First-principles data

compound	symmetry	theory	remark	energy of mixing from Al5As4Bi and Al5As4P in the I-4 structure [meV/atom]
Al10As8BiP	P-4	r²SCAN+rVV10	doubtful: it includes the strain energy of another functional's geometry	8.865